Q: What does BEEF-vdW give for Hf2Zr2FeNiAs2 in Pm (remark: doubtful: it includes the strain energy of another functional's geometry)?
A: The Zr4FeNiAs2–Hf4FeNiAs2 mixing energy (Pm endmembers as reference) is 1.187 meV per atom.